formula; system; functional; remark; result
α-Ga2O3 (R-3c) with Hf on 6.25% of the Ga sites (2.6×10²¹ cm⁻³); periodic array of neutral dopants, at the undoped r2SCAN lattice, no spin-orbit coupling; TASK on r²SCAN geometries; not checked against measurements; "band velocity renormalization v/v_undoped at the Fermi surface (corrected for Brillouin-zone folding) 0.91; spectral weight of the unfolded band at the Fermi surface 87 %; contribution of hafnium orbitals to the band on the Fermi surface (FS) 6.3 %; replaced-atom character of the undoped band at the Fermi surface 3.3 %"
AlP:Sn (F-43m, N_Sn = 7.6×10²⁰ cm⁻³, 3.12% of Al sites); periodic neutral impurities, r2SCAN lattice of the undoped host, spin-orbit coupling neglected; LAK on r²SCAN geometries; not checked against measurements; "band velocity renormalization v/v_undoped at the Fermi surface (corrected for Brillouin-zone folding) 0.94; spectral weight of the unfolded band at the Fermi surface 92 %; contribution of tin orbitals to the band on the Fermi surface (FS) 9.5 %; replaced-atom character of the undoped band at the Fermi surface 1.7 %"
2H-MoS2 (P63/mmc) with Ta on 3.12% of the Mo sites (5.8×10²⁰ cm⁻³); bulk layered crystal, periodic array of neutral dopants, at the undoped r2SCAN+rVV10 lattice, no spin-orbit coupling; r²SCAN on r²SCAN+rVV10 geometries; not checked against measurements; "band velocity renormalization v/v_undoped at the Fermi surface (corrected for Brillouin-zone folding) 0.98; spectral weight of the unfolded band at the Fermi surface 85 %; contribution of tantalum orbitals to the band on the Fermi surface (FS) 4.1 %; replaced-atom character of the undoped band at the Fermi surface 2.1 %"
hexagonal ZnO (P63mc) in which Mn substitutes for 1.39% of the Zn (dopant concentration 5.9×10²⁰ cm⁻³); periodic neutral impurities, r2SCAN lattice of the undoped host, spin-orbit coupling neglected; DFT (r2SCAN); not checked against measurements; "conduction band velocity normalized to the undoped band's at the level one electron per dopant would reach (corrected for the dopant array's band folding) 1; spectral weight of the unfolded conduction band at the hypothetical E_F for n = N_dopant 99 %; Mn character of the conduction band at the Fermi level corresponding to one electron per dopant 0.7 %; contribution of the replaced host atom to the conduction band before doping, at the Fermi level for one electron per dopant 0.6 %"
GaP:Sc (F-43m, N_Sc = 7.7×10²⁰ cm⁻³, 3.12% of Ga sites); periodic neutral impurities, r2SCAN lattice of the undoped host, spin-orbit coupling neglected; HSE06 on r²SCAN geometries; not checked against measurements; "conduction band velocity normalized to the undoped band's at the level one electron per dopant would reach (corrected for the dopant array's band folding) 0.90; spectral weight of the unfolded conduction band at the hypothetical E_F for n = N_dopant 67 %; Sc character of the conduction band at the Fermi level corresponding to one electron per dopant 26 %; contribution of the replaced host atom to the conduction band before doping, at the Fermi level for one electron per dopant 1.9 %"
SiGe (F-43m) with Tl on 1.56% of the Si sites (3.7×10²⁰ cm⁻³); ordered alloy, periodic array of neutral dopants, at the undoped r2SCAN lattice, no spin-orbit coupling; LAK on r²SCAN geometries; "not checked against measurements; the mass is rough, as the band is strongly mixed"; band velocity renormalization v/v_undoped at the Fermi surface (corrected for Brillouin-zone folding) 0.86
HfS2 (P-3m1) with Cl on 2.08% of the S sites (6.2×10²⁰ cm⁻³); bulk layered crystal, periodic array of neutral dopants, at the undoped r2SCAN+rVV10 lattice, no spin-orbit coupling; r²SCAN on r²SCAN+rVV10 geometries; not checked against measurements; "band velocity renormalization v/v_undoped at the Fermi surface (corrected for Brillouin-zone folding) 0.96; spectral weight of the unfolded band at the Fermi surface 87 %; contribution of chlorine orbitals to the band on the Fermi surface (FS) 0.3 %; replaced-atom character of the undoped band at the Fermi surface 0.4 %"
4H-SiC (space group P6₃mc) with 1.56% of the Si atoms replaced by Zn (7.6×10²⁰ cm⁻³); charge-neutral periodic doping, hexagonal site bonded to 4 carbon atoms, cell fixed to the undoped r2SCAN lattice, dopant site symmetry 3m, no spin-orbit interaction; TASK on r²SCAN geometries; "not checked against measurements; another form is close in energy, and other methods may prefer it"; "unfolded valence-band group velocity relative to the undoped host at the one-hole-per-dopant Fermi level 0.88; unfolded VB spectral weight retention at the one-hole-per-dopant level 62 %; zinc share of the valence band at the level one hole per dopant would reach 4.5 %; valence-band character on the replaced host atom in the undoped crystal at the one-hole-per-dopant Fermi level 0.4 %"
GaSb:Si (F-43m, N_Si = 5.5×10²⁰ cm⁻³, 3.12% of Ga sites); periodic impurity array (q = 0), undoped r2SCAN+rVV10 latt. params., w/o SOC; LAK on r²SCAN geometries; not checked against measurements; "band velocity renormalization v/v_undoped at the Fermi surface (corrected for Brillouin-zone folding) 0.98; spectral weight of the unfolded band at the Fermi surface 83 %; contribution of silicon orbitals to the band on the Fermi surface (FS) 5.4 %; replaced-atom character of the undoped band at the Fermi surface 1.5 %"
F-43m ZnSe with [Br_Se] = 1.4×10²¹ cm⁻³ (6.25% of Se sites); periodic neutral impurities, r2SCAN lattice of the undoped host, spin-orbit coupling neglected; LAK on r²SCAN geometries; not checked against measurements; "band velocity renormalization v/v_undoped at the Fermi surface (corrected for Brillouin-zone folding) 0.98; spectral weight of the unfolded band at the Fermi surface 94 %; contribution of bromine orbitals to the band on the Fermi surface (FS) 3.6 %; replaced-atom character of the undoped band at the Fermi surface 2.7 %"
Ru-substituted 2H-MoS2 (P63/mmc, 4.17% of Mo replaced, N_Ru = 7.7×10²⁰ cm⁻³); 3D bulk layered phase, charge-neutral ordered dopants, undoped r2SCAN+rVV10 cell, mm2 dopant site, no spin-orbit; HSE06 on r²SCAN+rVV10 geometries; "not checked against measurements; another form is close in energy, and other methods may prefer it"; "conduction band velocity normalized to the undoped band's at the level one electron per dopant would reach (corrected for the dopant array's band folding) 0.87; spectral weight of the unfolded conduction band at the hypothetical E_F for n = N_dopant 80 %; Ru character of the conduction band at the Fermi level corresponding to one electron per dopant 2.5 %; contribution of the replaced host atom to the conduction band before doping, at the Fermi level for one electron per dopant 2.9 %"
BAs (F-43m) with Se on 1.56% of the As sites (5.7×10²⁰ cm⁻³); periodic array of neutral dopants, at the undoped r2SCAN lattice, no spin-orbit coupling; LAK on r²SCAN geometries; not checked against measurements; "band velocity renormalization v/v_undoped at the Fermi surface (corrected for Brillouin-zone folding) 0.94; spectral weight of the unfolded band at the Fermi surface 78 %; contribution of selenium orbitals to the band on the Fermi surface (FS) 6.3 %; replaced-atom character of the undoped band at the Fermi surface 0.9 %"
Zn2SnO4 (P4122) with substitutional In_Zn on 3.12% of Zn sites, 7.7×10²⁰ /cm³; charge-neutral periodic doping, site bonded to 6 oxygen atoms, cell fixed to the undoped r2SCAN lattice, dopant site symmetry 2, no spin-orbit interaction; LAK on r²SCAN geometries; "not checked against measurements; another form is close in energy, and other methods may prefer it"; "band velocity renormalization v/v_undoped at the Fermi surface (corrected for Brillouin-zone folding) 1; spectral weight of the unfolded band at the Fermi surface 99 %; contribution of indium orbitals to the band on the Fermi surface (FS) 2.0 %; replaced-atom character of the undoped band at the Fermi surface 0.6 %"
2H-MoTe2 (P63/mmc) with Ta on 2% of the Mo sites (2.6×10²⁰ cm⁻³); bulk layered crystal, periodic array of neutral dopants, at the undoped r2SCAN+rVV10 lattice, no spin-orbit coupling; r²SCAN on r²SCAN+rVV10 geometries; not checked against measurements; "band velocity renormalization v/v_undoped at the Fermi surface (corrected for Brillouin-zone folding) 0.94; spectral weight of the unfolded band at the Fermi surface 79 %; contribution of tantalum orbitals to the band on the Fermi surface (FS) 3.6 %; replaced-atom character of the undoped band at the Fermi surface 1.4 %"
heavily doped InGaZnO4 (R3m) in which 1.4×10²¹ arsenic atoms per cm³ replace 11.1% of the indium atoms; ordered uncharged dopants of point symmetry m, crystal with separate gallium and zinc layers, r2SCAN-optimized lattice of the undoped material, spin-orbit effects ignored; TASK on r²SCAN geometries; "not checked against measurements; another form is close in energy, and other methods may prefer it"; "conduction band velocity normalized to the undoped band's at the level one electron per dopant would reach (corrected for the dopant array's band folding) 0.94; spectral weight of the unfolded conduction band at the hypothetical E_F for n = N_dopant 89 %; As character of the conduction band at the Fermi level corresponding to one electron per dopant 1.8 %; contribution of the replaced host atom to the conduction band before doping, at the Fermi level for one electron per dopant 2.8 %"
InSb:Se (F-43m, N_Se = 4.5×10²⁰ cm⁻³, 3.12% of Sb sites); periodic impurity array (q = 0), undoped r2SCAN+rVV10 latt. params., w/o SOC; TASK on r²SCAN geometries; not checked against measurements; "band velocity renormalization v/v_undoped at the Fermi surface (corrected for Brillouin-zone folding) 0.92; spectral weight of the unfolded band at the Fermi surface 89 %; contribution of selenium orbitals to the band on the Fermi surface (FS) 3.6 %; replaced-atom character of the undoped band at the Fermi surface 1.6 %"
F-43m SiGe with [Be_Ge] = 1.5×10²¹ cm⁻³ (6.25% of Ge sites); neutral dopants arranged periodically in an ordered alloy, fixed undoped r2SCAN cell, without spin-orbit interaction; LAK on r²SCAN geometries; not checked against measurements; "band velocity renormalization v/v_undoped at the Fermi surface (corrected for Brillouin-zone folding) 0.98; spectral weight of the unfolded band at the Fermi surface 81 %; contribution of beryllium orbitals to the band on the Fermi surface (FS) 4.0 %; replaced-atom character of the undoped band at the Fermi surface 3.6 %"
BAs:Zn (F-43m, [Zn] = 2.3×10²¹ cm⁻³, 6.25% of the B sublattice); periodic array of neutral dopants, at the undoped r2SCAN lattice, no spin-orbit coupling; LAK on r²SCAN geometries; "not checked against measurements; the mass is rough, as the band is strongly mixed"; band velocity renormalization v/v_undoped at the Fermi surface (corrected for Brillouin-zone folding) 0.96
Si3Ge (P-4m2) with a substitutional Bi concentration of 3.8×10²⁰/cm³ (1.04% of Si lattice sites); ordered alloy, periodic neutral dopants, site beside 2 Si and 2 Ge, undoped r2SCAN lattice, site symmetry mm2, no SOC; LAK on r²SCAN geometries; "not checked against measurements; another form is close in energy, and other methods may prefer it"; "band velocity renormalization v/v_undoped at the Fermi surface (corrected for Brillouin-zone folding) 0.95; spectral weight of the unfolded band at the Fermi surface 86 %; contribution of bismuth orbitals to the band on the Fermi surface (FS) 4.7 %; replaced-atom character of the undoped band at the Fermi surface 0.7 %"
InAlP2 (P-4m2) with a substitutional Be concentration of 6.8×10²⁰/cm³ (6.25% of In lattice sites); neutral dopants arranged periodically in an ordered alloy, fixed undoped r2SCAN cell, without spin-orbit interaction; HSE06 on r²SCAN geometries; not checked against measurements; "band velocity renormalization v/v_undoped at the Fermi surface (corrected for Brillouin-zone folding) 1.02; spectral weight of the unfolded band at the Fermi surface 97 %; contribution of beryllium orbitals to the band on the Fermi surface (FS) 0.7 %; replaced-atom character of the undoped band at the Fermi surface 1.1 %"
InSb:Te (F-43m, N_Te = 9.0×10²⁰ cm⁻³, 6.25% of Sb sites); periodic impurity array (q = 0), undoped r2SCAN+rVV10 latt. params., w/o SOC; LAK on r²SCAN geometries; not checked against measurements; "band velocity renormalization v/v_undoped at the Fermi surface (corrected for Brillouin-zone folding) 0.98; spectral weight of the unfolded band at the Fermi surface 95 %; contribution of tellurium orbitals to the band on the Fermi surface (FS) 4.2 %; replaced-atom character of the undoped band at the Fermi surface 3.1 %"
Si3Ge (P-4m2) with Bi on 3.12% of the Ge sites (3.8×10²⁰ cm⁻³); ordered alloy, periodic array of neutral dopants, at the undoped r2SCAN lattice, no spin-orbit coupling; DFT (r2SCAN); not checked against measurements; "band velocity renormalization v/v_undoped at the Fermi surface (corrected for Brillouin-zone folding) 1.04; spectral weight of the unfolded band at the Fermi surface 89 %; contribution of bismuth orbitals to the band on the Fermi surface (FS) 6.2 %; replaced-atom character of the undoped band at the Fermi surface 1.3 %"
F-43m GaP with [Si_Ga] = 1.5×10²¹ cm⁻³ (6.25% of Ga sites); periodic neutral impurities, r2SCAN lattice of the undoped host, spin-orbit coupling neglected; TASK on r²SCAN geometries; not checked against measurements; "band velocity renormalization v/v_undoped at the Fermi surface (corrected for Brillouin-zone folding) 0.99; spectral weight of the unfolded band at the Fermi surface 88 %; contribution of silicon orbitals to the band on the Fermi surface (FS) 6.3 %; replaced-atom character of the undoped band at the Fermi surface 3.7 %"